{"formula": "beta-trisilicon tetranitride", "case": "Nb substituting for Si (Nb_Si), global-minimum configuration found for each charge state", "xc": "hybrid DFT (HSE06)", "remark": "not checked against measurements", "min eig(Pij), elastic dipole tensor, q = +1, EF − E_VBM = 0 (positive for expansion) [eV]": 10.1, "intermediate principal component of the defect elastic dipole in charge state +1, Fermi energy at the valence-band maximum, positive for a defect that expands the host [eV]": 15.5, "largest principal value of the elastic dipole tensor in charge state +1 with the Fermi level at the VBM (positive for lattice expansion) [eV]": 17.8}
{"formula": "InGaZnO4 (indium gallium zinc oxide)", "sg": "P2/m", "case": "Re substituting for Ga (Re_Ga), cations ordered, energetically most favourable configuration at each charge", "xc": "DFT (r2SCAN)", "remark": "the supercell may bias an open shell's anisotropy; not checked against measurements", "min eig(Pij), elastic dipole tensor, q = +3, EF − E_VBM = 0 (positive for expansion) [eV]": 10.4, "intermediate principal component of the defect elastic dipole in charge state +3, Fermi energy at the valence-band maximum, positive for a defect that expands the host [eV]": 13.6, "largest principal value of the elastic dipole tensor in charge state +3 with the Fermi level at the VBM (positive for lattice expansion) [eV]": 24.9}
{"formula": "HfO2 (hafnium dioxide)", "sg": "Pca2_1", "case": "Ni interstitial (Ni_i), ground-state configuration along the migration path", "xc": "hybrid DFT (HSE06)", "remark": "the supercell may bias an open shell's anisotropy; not checked against measurements", "min eig(Pij), elastic dipole tensor, q = +2, EF − E_VBM = 0 (positive for expansion) [eV]": 12.9, "intermediate principal component of the defect elastic dipole in charge state +2, Fermi energy at the valence-band maximum, positive for a defect that expands the host [eV]": 16.0, "largest principal value of the elastic dipole tensor in charge state +2 with the Fermi level at the VBM (positive for lattice expansion) [eV]": 32.3}
{"formula": "CaF2-type nickel disilicide", "case": "Hf substituting for Ni (Hf_Ni)", "xc": "DFT-PBEsol", "remark": "not checked against measurements", "minimum principal component of the elastic dipole tensor (positive = expansive) [eV]": 18.2, "middle principal value of the elastic dipole tensor Pij (positive = expands the crystal) [eV]": 21.2, "largest principal value of the elastic dipole tensor (positive for lattice expansion) [eV]": 21.2}
{"formula": "AlN (aluminium nitride)", "case": "complex of Ti substituting for Al and a H interstitial (Ti_Al–H_i), global-minimum configuration found for each charge state", "xc": "hybrid DFT (HSE06)", "remark": "not checked against measurements", "min eig(Pij), elastic dipole tensor, q = -1, EF − E_VBM = 0 (positive for expansion) [eV]": 5.1, "intermediate principal component of the defect elastic dipole in charge state -1, Fermi energy at the valence-band maximum, positive for a defect that expands the host [eV]": 14.8, "largest principal value of the elastic dipole tensor in charge state -1 with the Fermi level at the VBM (positive for lattice expansion) [eV]": 14.9}
{"formula": "cubic scandium(III) oxide", "sg": "Ia-3", "case": "H interstitial (H_i), global-minimum configuration found for each charge state", "xc": "DD-r2SCAN", "remark": "not checked against measurements", "min eig(Pij), elastic dipole tensor, q = -1, EF − E_VBM = 0 (positive for expansion) [eV]": 2.5, "intermediate principal component of the defect elastic dipole in charge state -1, Fermi energy at the valence-band maximum, positive for a defect that expands the host [eV]": 5.2, "largest principal value of the elastic dipole tensor in charge state -1 with the Fermi level at the VBM (positive for lattice expansion) [eV]": 5.2}
{"formula": "theta-aluminium oxide", "case": "complex of F substituting for O and a H interstitial (F_O–H_i), global-minimum configuration found for each charge state", "xc": "hybrid DFT (HSE06)", "remark": "not checked against measurements", "lowest eigenvalue of the elastic dipole tensor in charge state 0 (positive for lattice expansion) [eV]": 2.8, "intermediate eigenvalue of the elastic dipole tensor in charge state 0 (positive for lattice expansion) [eV]": 7.9, "maximum eigenvalue of the elastic dipole tensor Pij for q = 0 (positive = expansive) [eV]": 11.9}
{"formula": "4H-carborundum", "case": "complex of P substituting for C and a C vacancy (P_C–V_C), global-minimum configuration found for each charge state", "xc": "hybrid DFT (HSE06)", "remark": "not checked against measurements", "min eig(Pij), elastic dipole tensor, q = +2, EF − E_VBM = 0 (positive for expansion) [eV]": 6.8, "intermediate principal component of the defect elastic dipole in charge state +2, Fermi energy at the valence-band maximum, positive for a defect that expands the host [eV]": 11.8, "largest principal value of the elastic dipole tensor in charge state +2 with the Fermi level at the VBM (positive for lattice expansion) [eV]": 24.3}
{"formula": "diamond cubic Si", "sg": "Fd-3m", "case": "Mo on Si's site, in its lowest form at each charge", "xc": "DFT (r2SCAN)", "min eig(Pij), elastic dipole tensor, q = -1, EF − E_VBM = 0 (positive for expansion) [eV]": 1.5, "intermediate principal component of the defect elastic dipole in charge state -1, Fermi energy at the valence-band maximum, positive for a defect that expands the host [eV]": 1.5, "largest principal value of the elastic dipole tensor in charge state -1 with the Fermi level at the VBM (positive for lattice expansion) [eV]": 4.0}
{"formula": "diamond (carbon)", "case": "complex of a C interstitial and a H interstitial (C_i–H_i), global-minimum configuration found for each charge state", "xc": "hybrid DFT (HSE06)", "min eig(Pij), elastic dipole tensor, q = +1, EF − E_VBM = 0 (positive for expansion) [eV]": 21.5, "intermediate principal component of the defect elastic dipole in charge state +1, Fermi energy at the valence-band maximum, positive for a defect that expands the host [eV]": 26.8, "largest principal value of the elastic dipole tensor in charge state +1 with the Fermi level at the VBM (positive for lattice expansion) [eV]": 60.5}
{"formula": "bixbyite In2O3", "sg": "Ia-3", "case": "Os on In's site, in its lowest form at each charge", "xc": "DD-r2SCAN", "remark": "the supercell may bias an open shell's anisotropy; not checked against measurements", "min eig(Pij), elastic dipole tensor, q = +2, EF − E_VBM = 0 (positive for expansion) [eV]": -4.8, "intermediate principal component of the defect elastic dipole in charge state +2, Fermi energy at the valence-band maximum, positive for a defect that expands the host [eV]": -4.8, "largest principal value of the elastic dipole tensor in charge state +2 with the Fermi level at the VBM (positive for lattice expansion) [eV]": -1.2}
{"formula": "ordered Hf0.5Zr0.5O2", "sg": "Pc", "case": "complex of C substituting for O and an O vacancy (C_O–V_O), ordered alloy, lowest-energy configuration for each charge state", "xc": "DFT (r2SCAN)", "remark": "not checked against measurements", "min eig(Pij), elastic dipole tensor, q = -2, EF − E_VBM = 0 (positive for expansion) [eV]": 3.6, "intermediate principal component of the defect elastic dipole in charge state -2, Fermi energy at the valence-band maximum, positive for a defect that expands the host [eV]": 7.5, "largest principal value of the elastic dipole tensor in charge state -2 with the Fermi level at the VBM (positive for lattice expansion) [eV]": 14.0}